Computed values

La-doped tetragonal (P42/nmc) Hf0.5Zr0.5O2 with La on 12.5% of cation sites and compensating vacancies on 3.12% of O sites, in-plane lattice fixed to the polar phase's (001) plane at -2% biaxial strain, most stable orientation of this phase, one Hf14Zr14La4O62 special quasirandom structure by PBEsol (remark: not checked against measurements; the tetragonal cell is distorted, and is tetragonal only on average) -> shortest axis of the pseudocubic unit cell 5.004 Å, intermediate-length cell edge in the pseudocubic setting 5.173 Å, maximum pseudocubic lattice parameter 5.212 Å
monoclinic Hf0.5Zr0.5O2, space group P21/c, in-plane lattice fixed to the polar phase's (111) plane at -1% biaxial strain, most stable orientation of this phase, one Hf16Zr16O64 special quasirandom structure by r²SCAN+rVV10 (remark: not checked against measurements; the monoclinic phase is strongly distorted) -> shortest axis of the pseudocubic unit cell 5.056 Å, intermediate-length cell edge in the pseudocubic setting 5.168 Å, maximum pseudocubic lattice parameter 5.373 Å
Ti-substituted Hf0.5Zr0.5O2 with the tetragonal P42/nmc structure and an Ti cation fraction of 6.25%, in-plane lattice fixed to the polar phase's (001) plane at -2% biaxial strain, most stable orientation of this phase, one Hf15Zr15Ti2O64 special quasirandom structure by PBEsol (remark: not checked against measurements) -> shortest axis of the pseudocubic unit cell 4.914 Å, intermediate-length cell edge in the pseudocubic setting 5.097 Å, maximum pseudocubic lattice parameter 5.129 Å
(Ga, P) co-doped monoclinic HfO2 (P21/c) with 9.38% Ga and 9.38% P on the cation sites, σ = 0, single SQS configuration, Hf26Ga3P3O64 by r²SCAN+rVV10 (remark: not checked against measurements) -> shortest axis of the pseudocubic unit cell 5.063 Å, intermediate-length cell edge in the pseudocubic setting 5.167 Å, maximum pseudocubic lattice parameter 5.333 Å
antipolar orthorhombic (Pbca) HfO2 doped with 3.12 cat.% Mg, charge-compensated by oxygen vacancies on 1.56% of the O sites, in-plane lattice fixed to the polar phase's (001) plane at +1% biaxial strain, most stable orientation of this phase, one Hf31MgO63 special quasirandom structure by PBEsol (remark: not checked against measurements) -> shortest axis of the pseudocubic unit cell 4.960 Å, intermediate-length cell edge in the pseudocubic setting 5.066 Å, maximum pseudocubic lattice parameter 5.273 Å
monoclinic ZrO2 (P21/c) in which lanthanum takes 6.25% of the metal sites by successively filling neighboring metal planes normal to the polar phase's c axis and is compensated by vacancies at 1.56% of the oxygen positions, Zr30La2O63 supercell, zero stress by r²SCAN+rVV10 (remark: not checked against measurements) -> shortest axis of the pseudocubic unit cell 5.170 Å, intermediate-length cell edge in the pseudocubic setting 5.260 Å, maximum pseudocubic lattice parameter 5.311 Å
tetragonal HfO2 (P42/nmc), on a (111) polar-phase template at -1% epitaxial strain, each phase in its own minimum-energy orientation by r2SCAN (remark: not checked against measurements; the atoms moved further after the cell was relaxed, which leaves some stress) -> shortest axis of the pseudocubic unit cell 5.046 Å, intermediate-length cell edge in the pseudocubic setting 5.048 Å, maximum pseudocubic lattice parameter 5.207 Å
antipolar orthorhombic (Pbca) Hf0.5Zr0.5O2 doped with 6.25 cat.% Gd, charge-compensated by oxygen vacancies on 1.56% of the O sites, in-plane lattice fixed to the polar phase's (001) plane at 0% biaxial strain, most stable orientation of this phase, one Hf15Zr15Gd2O63 special quasirandom structure by LDA (remark: not checked against measurements) -> shortest axis of the pseudocubic unit cell 5.015 Å, intermediate-length cell edge in the pseudocubic setting 5.035 Å, maximum pseudocubic lattice parameter 5.213 Å